First-principles data

1. La2Si2O7 with an amorphous structure, reaction Si-O + H2S → Si-SH + H-O of one molecule with one Si-O bond, initial state with the molecule next to one representative site: d(Si–O) = 1.66 Å, ∠Si–O–Si = 118°, attacked Si neighbors 4 O, leaving O neighbors 2 Si: r²SCAN+rVV10 (remark: a learned potential made the glass; other bonds change too) Bader charge of the attacked Si 3.22 e, Bader charge of the leaving O -1.65 e, Bader charge of the molecule's S -0.03 e, Bader charge of the transferred H 0.06 e
2. amorphous hydrogenated silicon carbide (a-SiC:H) containing 42 at.% hydrogen (Si40C44H60 model), reaction Si-C + HBr → Si-Br + H-C of one molecule with one Si-C bond, representative Si–C bond of 1.88 Å, attacked Si 4-coordinated by C, leaving C bonded to 2 H and 2 Si at 107°, 108° and 111° to the bond, transition state: r²SCAN+rVV10 (remark: the glass is a bond-switching model; a higher saddle may lie on the way) Bader charge of the attacked Si 2.54 e, Bader charge of the leaving C -0.68 e, Bader charge of the molecule's Br -0.59 e, Bader charge of the transferred H -0.14 e
3. OSG (SiCOH) with one methyl group per three Si atoms (modeled as Si30C10O55H30), reaction Si-O + H2S → Si-SH + H-O of one molecule with one Si-O bond, at one 1.63 Å bond picked for a low product, with the attacked Si bonded to 3 O and 1 C, and the leaving O to 2 Si at an angle of 151° to the bond, in the product: r²SCAN+rVV10 (remark: the glass is a bond-switching model) Bader charge of the attacked Si 3.02 e, Bader charge of the leaving O -1.47 e, Bader charge of the molecule's S -0.68 e, Bader charge of the transferred H 0.63 e